CsLiHgSe2 (C2/m), neutral Cs interstitial, 30-atom cell, from the pure elements
functional: DFT-PBEsol
E_f: 1.54 eV

hexagonal AuZn5 (P-62m)
functional: DFT-r2SCAN
mean atomic volume: 14.5 A^3/atom

tetragonal Sr2Au2Bi (P4/mbm), Cu on the Au site, site fraction 1/12
functional: DFT-r2SCAN
unit-cell parameter a: 8.159 Å
unit-cell parameter c: 4.297 Å
⟨d_NN⟩ at the dopant site: 2.566 Å
relative change in volume per atom: -0.220 %

MnBiNbO5 (P1), Pb substituting for Bi, 1 in 4
functional: DFT-PBEsol
substitution energy: -0.50 eV

tetragonal RuSn2 (I4/mcm)
functional: HSE12s
mean density of states in a window of roughly ±0.4 eV centred on E_F: 0.441 states/eV per atom

HfZr2N (Cmc21), neutral Hf vacancy, 32-atom cell
functional: DFT-PBEsol
mean density of states in a window of roughly ±0.4 eV centred on E_F: 0.759 states/eV per atom

Ni6CuIn5 (P-6m2), Zn substituting for In (site 2 of 4), 1 in 15
functional: DFT (LDA)
remark: doubtful: it includes the strain energy of another functional's geometry
substitution energy: 0.08 eV

orthorhombic TaNb2Ge6 (C222), (001) surface plane, 13.5 Å thin film
functional: DFT-r2SCAN
mean NN distance: 2.618 Å
slab thickness between the outermost nuclei: 11.61 Å
minimum atomic pair distance r_min: 2.565 Å

monoclinic ScHf5N6 (C2/m), neutral antisite Sc on the Hf sublattice (site 1 of 3), 36 atoms per supercell
functional: HISS
mean density of states in a window of roughly ±0.4 eV centred on E_F: 0.237 states/eV per atom

MgZnGa (P-6m2), (11-20) surface, 10.8 Å film
functional: DFT-HSE06
vacuum work function: 4.24 eV

hexagonal Mg3NiPd2Ga3 (P-62m)
functional: r²SCAN-L
remark: doubtful
mean density of states in a window of roughly ±0.4 eV centred on E_F: 0.399 states/eV per atom

orthorhombic NbRhNi2 (Pmmn)
functional: r²SCAN+rVV10
mean density of states in a window of roughly ±0.2 eV centred on E_F: 0.439 states/eV per atom

rhombohedral Ag3Cu2Al2 (R3m), Fe on the Cu site (next to 6 Ag and 6 Cu), site fraction 1/8
functional: DFT-PBEsol
substitution energy: 1.06 eV

Ba4SrCaO6 (C2/m)
functional: SCAN+rVV10
formation energy from the elements: -2.94 eV/atom

monoclinic Ba2YS3 (C2/m)
functional: DFT-PBEsol
mean atomic volume: 26.9 A^3/atom

hexagonal SrZnGa (P63/mmc), (11-20) surface plane, 4.5 Å thin film
functional: DFT-PBEsol
surface formation energy: 0.88 J/m²